Simulation summary

r2SCAN+U predicts that CoMg3O4 (#65) has a hole effective mass along a of 3.6 m_e, a mh* along c of 5.1 m_e and an effective mass of holes in the b direction of 9.8 m_e. r2SCAN+rVV10 gives Cl6ErKSn (#149) a hole effective mass in the ab plane of 6.4 m_e and a mh* along c of 4.5 m_e. r2SCAN+U predicts that CrF8Sr2 (#12) has a mh* along c of 4.9 m_e. r²SCAN gives Ag3F7Ti (#160) a hole effective mass in the ab plane of 12 m_e and a mh* along c of 10 m_e.